First-principles data

crystal	space group	functional	result
Na3AlF6	P21/c	r²SCAN	electronic part of the relative permittivity (ε_el) 1.84
vacancy-ordered double perovskite Rb2TeBr6	Fm-3m	PBE+D3	formation enthalpy -1.08 eV atom⁻¹